Task: estimate the HSE06@PBE result for BaCdFP in P4/nmm (+4.5% biaxial strain in the (001) plane, other dimensions held).
Answer: calculated smallest direct gap 1.633 eV

Task: estimate the PBE result for Pb3CdSe4 in R-3m (remark: doubtful: it includes the strain energy of another functional's geometry).
Answer: energy of formation -0.53 eV per atom